RPBE ΔSCF on r²SCAN+rVV10 geometries gives a Cl atom (bonded to Al, and to Si of the surface) of intact adsorbed AlMe2Cl on adsorbate-free (111) surface of CoSi2 with Si/Co/Si as its top three atomic layers (coverage 0.91 × 10¹⁴ cm⁻²) (remark: not checked against measurements; at best metastable, as a reacted form is lower) a core-level Cl 2p3/2 binding-energy shift (relative to Cl bonded to Al in gaseous AlMe2Cl, after adding the adsorbate-free surface's work function) of -1.35 eV.
DFT (r2SCAN) predicts that oxygen vacancy with incorporated hydrogen near the interface between amorphous HfO2 and the amorphous InGaZn4O7 beneath it (distance from interface 1 into the amorphous HfO2: 1.8 Å) (remark: one site in one model; the defect moves or rebonds away from this site; a lower structure may be missing; includes a wider rearrangement of the stack; not checked against measurements) has a binding energy (positive if bound) relative to a free H atom (charge +2 before and after) of 0.01 eV.